{"compound": "tetragonal Ba₂NbSnO₆", "space_group": "P4/mmm", "system": "neutral O vacancy (next to 2 Sn), periodic cell with 30 atoms", "method": "DFT (PBE)", "DOS within ~0.4 eV of EF [states/eV per atom]": 0.073}
{"compound": "tetragonal CrNbO₄ (chromium niobate)", "space_group": "I-4m2", "system": "N replacing O (next to 1 Cr and 2 Nb), N doping level: 12.5%", "method": "DFT (PBEsol)", "DOS within ~0.4 eV of EF [states/eV per atom]": 0.358, "spin polarization around the Fermi energy [%]": 98.51, "total magnetization of the cell [Bohr magnetons]": 5, "largest atomic spin magnetic moment [Bohr magnetons]": 2.414}
{"compound": "W3ReS8", "space_group": "Pmm2", "method": "PBE+D3(BJ)", "DOS within ~0.4 eV of EF [states/eV per atom]": 0.223}
{"compound": "InSn", "space_group": "I-4m2", "method": "rev-vdW-DF2", "DOS within ~0.4 eV of EF [states/eV per atom]": 0.526}
{"compound": "hexagonal Ti₆InGa", "space_group": "P-6m2", "method": "DFT (PBEsol)", "DOS within ~0.4 eV of EF [states/eV per atom]": 1.111}
{"compound": "orthorhombic HfScW₂Mo₂", "space_group": "Imm2", "method": "optB88-vdW", "DOS within ~0.4 eV of EF [states/eV per atom]": 0.802}
{"compound": "monoclinic Ru₃IrO₈", "space_group": "P2/m", "method": "DFT (LDA)", "DOS within ~0.4 eV of EF [states/eV per atom]": 0.555, "Hill shear modulus [GPa]": 98.06, "Young's modulus E in the Hill approximation [GPa]": 266.2}
{"compound": "3R-NbS2", "space_group": "R3m", "system": "Sb substituting for Nb, 25% Sb", "method": "rev-vdW-DF2", "DOS within ~0.4 eV of EF [states/eV per atom]": 0.459}